First-principles data

formula & space group & functional & depth of the other spin channel's band edge below the valence band maximum [eV] & fully spin-polarised energy range at the bottom of the conduction band [eV] \\
\hline
Ba4CaCu2V4F28 & C2, #5 & r2SCAN+U & 1.48 & 0.74 \\
BeCrSnF6 & P1, #1 & r2SCAN+U+rVV10 & 1.95 & 0.39 \\
K3Na2HgF9 & P-3m1, #164 & r²SCAN & 0.10 & 4.59 \\
CsTlUCl6 & P-31c & r2SCAN+U & 1.11 & 0.92 \\